Computed values

crystal	space group	case	functional	remark	formation energy E_f [eV]
monoclinic NbOCl2Br	C2	neutral point defect v(O), 30-atom cell, chemical potentials of the pure elements	rVV10	-	4.99
NbRh5Si	P4/mmm	neutral N interstitial, 28-atom cell, from the pure elements	DFT (PBEsol)	-	0.27
tetragonal RuCuAl3	I4mm	neutral point defect H(i), 25-atom cell, chemical potentials of the pure elements	DFT (PBEsol)	-	0.57
orthorhombic La2RhGe	Amm2	neutral point defect v(Rh), 24-atom cell, chemical potentials of the pure elements	HSE06 hybrid DFT	doubtful: it includes the strain energy of another functional's geometry	1.57